When tris(methylcyclopentadienyl)yttrium adsorbed on a full inhibitor layer of (dimethylamino)trimethylsilane (bound by SiMe3(NMe2) → SiC5H14N* + ½ H2; 2.0 per nm²) on bare W(110) (1.48 nm² cell) is calculated with r2SCAN+rVV10, the shortest distance from the molecule's Y to an inhibitor's C is 2.95 Å, the height of the precursor's Y above the undisturbed layer's top heavy atom is 2.2 Å and the net Bader charge of the adsorbed molecule is -0.01 e.
When the reaction Ru(EtCp)2 → C14H17Ru* + H* (by C-H scission; Ru(EtCp)2 = bis(ethylcyclopentadienyl)ruthenium) at a full inhibitor layer of (dimethylamino)trimethylsilane (bound by SiMe3(NMe2) → SiC5H14N* + ½ H2; 1.9 per nm²), less one molecule per cell, on bare Cu(110) (1.08 nm² cell) is calculated with r2SCAN+rVV10 (remark: not checked against measurements), the transition-state energy (relative to the separated reactants) is -0.25 eV, the activation barrier (from the adsorbed state) is 1.17 eV, the shift of the transition-state energy by the inhibitor (inhibited less uninhibited surface, each at its best site) is 0.19 eV and the reaction energy (from the separated reactants to the adsorbed products) is -1.44 eV.
We ran transition-state theory on r2SCAN+rVV10 on the reaction Hf(NMe2)4 → Hf(NMe2)3* + NMe2* (Hf(NMe2)4 = tetrakis(dimethylamido)hafnium) at a full inhibitor layer of aniline (bound by aniline + OH* → C6H6N* + H2O; 4.6 per nm²), less one molecule per cell, on hydroxylated monoclinic HfO2(-111), with 2.3 terminal OH and 2.3 bridging OH per nm² (1.31 nm² cell, gas at 10 Pa) (remark: not checked against measurements; from a constrained structure, not a true saddle; with estimated vibrations) and found that its log10 of the prefactor of the reaction from the adsorbed state in s⁻¹ (250 °C) is 6.5 and its log10 of the rate constant of the reaction from the adsorbed state in s⁻¹ (250 °C) is -32.2.
When the reaction Mo(cht)(CO)3 → C10H7MoO3* + H* (by C-H scission, on the surface's metal atoms; Mo(cht)(CO)3 = tricarbonyl(cycloheptatriene)molybdenum) at a full inhibitor layer of pyridine (bound by pyridine → C5H4N* + ½ H2; 4.5 per nm²), less one molecule per cell, on clean TiN(100) (1.78 nm² cell) is calculated with optB88-vdW//r2SCAN+rVV10 (remark: not checked against measurements), the transition-state energy (relative to the separated reactants) is 1.60 eV and the shift of the transition-state energy by the inhibitor (inhibited less uninhibited surface, each at its best site) is 2.06 eV.